DFT results

Task: estimate the r2SCAN+rVV10 result for the band of the antisymmetric deformation of CH3 bonded to C (the higher in wavenumber of 2 such; 3 modes per cell) at the reacting site after the step ZnEt2 → ZnEt* + Et* on Ru(0001), with a quarter layer of O in hcp hollows (2×2) (lateral cell size 1.0 nm²) (remark: such values missed their lab check in r2SCAN+rVV10; the product may have lower forms).
Answer: harmonic wave number of the lowest-energy mode in the band 1479 cm⁻¹ and highest harmonic frequency in the band 1496 cm⁻¹

Q: What does r2SCAN+rVV10 give for the band of the O-C stretch of CH2 bonded to C and O (mixed with the C-C stretch of CH3 bonded to C; 2 modes per cell) at the reacting site after the step O-H* + Si(OEt)4 → O-Si(OEt)3* + EtOH on amorphous InGaZnO4 surface model (OH coverage = 6.9 nm⁻²) (lateral cell size 1.2 nm²) (remark: such values missed their lab check in r2SCAN+rVV10; one small patch, and a learned potential made the glass; the product may have lower forms)?
A: The harmonic wave number of the lowest-energy mode in the band is 1061 cm⁻¹ and the highest harmonic frequency in the band is 1071 cm⁻¹.

Q: What does r2SCAN+rVV10 give for the band of the C-H stretch of CH bonded to two C and Ru (5 modes per cell) at the reacting site after the step N-H* + RuCp2 → N-Ru(C5H5)* + CpH on β-Si3N4(0001) with 6.0 NH2 and 6.0 NH per nm² (1.5 nm² cell) (remark: such values missed their lab check in r2SCAN+rVV10; the product may have lower forms)?
A: The harmonic wave number of the lowest-energy mode in the band is 3187 cm⁻¹ and the highest harmonic frequency in the band is 3215 cm⁻¹.

Task: estimate the r2SCAN+rVV10 result for the band of the symmetric Zn-F stretch of F bonded to three Zn (6 modes per cell) on fluorinated wurtzite ZnO(0001), with 5.6 bridging F per nm² (1.1 nm² cell) (remark: such values missed their lab check in r2SCAN+rVV10; the slab has an unscreened polarization field; less sure, as it couples to atoms that were held).
Answer: harmonic wave number of the lowest-energy mode in the band 332 cm⁻¹ and highest harmonic frequency in the band 365 cm⁻¹